{"compound": "Fe2PtTi", "space_group": "P4/mmm", "method": "r2SCAN", "reflectance (λ = 450 nm) [%]": 58, "reflectance (λ = 550 nm) [%]": 65, "reflectance (λ = 633 nm) [%]": 62, "reflectance (λ = 650 nm) [%]": 62}
{"compound": "LaSe5Sr4", "space_group": "I4/mmm", "method": "r2SCAN+rVV10", "reflectance (λ = 450 nm) [%]": 15, "reflectance (λ = 550 nm) [%]": 12, "reflectance (λ = 633 nm) [%]": 9, "reflectance (λ = 650 nm) [%]": 8}
{"compound": "La6NP2Te3", "space_group": "C2/m", "method": "r2SCAN+rVV10", "reflectance (λ = 450 nm) [%]": 27, "reflectance (λ = 550 nm) [%]": 26, "reflectance (λ = 633 nm) [%]": 22, "reflectance (λ = 650 nm) [%]": 21}
{"compound": "Au5MgZn4", "space_group": "P4/mmm", "method": "r2SCAN", "reflectance (λ = 450 nm) [%]": 75, "reflectance (λ = 550 nm) [%]": 73, "reflectance (λ = 633 nm) [%]": 75, "reflectance (λ = 650 nm) [%]": 75}
{"compound": "Ho3Ni6Al2", "space_group": "Im-3m", "method": "r2SCAN", "reflectance (λ = 450 nm) [%]": 52, "reflectance (λ = 550 nm) [%]": 65, "reflectance (λ = 633 nm) [%]": 69, "reflectance (λ = 650 nm) [%]": 67}
{"compound": "In2IrLi", "space_group": "Fm-3m", "method": "r2SCAN", "reflectance (λ = 450 nm) [%]": 38, "reflectance (λ = 550 nm) [%]": 41, "reflectance (λ = 633 nm) [%]": 41, "reflectance (λ = 650 nm) [%]": 43}
{"compound": "Rh6Zn5Zr", "space_group": "Cmmm", "method": "r2SCAN", "reflectance (λ = 450 nm) [%]": 50, "reflectance (λ = 550 nm) [%]": 51, "reflectance (λ = 633 nm) [%]": 51, "reflectance (λ = 650 nm) [%]": 52}
{"compound": "CaLaNi2", "space_group": "Amm2", "method": "r2SCAN", "reflectance (λ = 450 nm) [%]": 52, "reflectance (λ = 550 nm) [%]": 53, "reflectance (λ = 633 nm) [%]": 53, "reflectance (λ = 650 nm) [%]": 53}
{"compound": "Au2In6Sr", "space_group": "P4/mmm", "method": "r2SCAN", "reflectance (λ = 450 nm) [%]": 80, "reflectance (λ = 550 nm) [%]": 82, "reflectance (λ = 633 nm) [%]": 82, "reflectance (λ = 650 nm) [%]": 82}
{"compound": "Ga7Mg3", "space_group": "C2/m", "method": "r2SCAN", "reflectance (λ = 450 nm) [%]": 87, "reflectance (λ = 550 nm) [%]": 86, "reflectance (λ = 633 nm) [%]": 86, "reflectance (λ = 650 nm) [%]": 87}
{"compound": "AuCu2Ni", "space_group": "Pmmm", "method": "r2SCAN", "reflectance (λ = 450 nm) [%]": 58, "reflectance (λ = 550 nm) [%]": 64, "reflectance (λ = 633 nm) [%]": 67, "reflectance (λ = 650 nm) [%]": 67}
{"compound": "CuGa5Hf", "space_group": "P4/mmm", "method": "r2SCAN", "reflectance (λ = 450 nm) [%]": 62, "reflectance (λ = 550 nm) [%]": 64, "reflectance (λ = 633 nm) [%]": 67, "reflectance (λ = 650 nm) [%]": 67}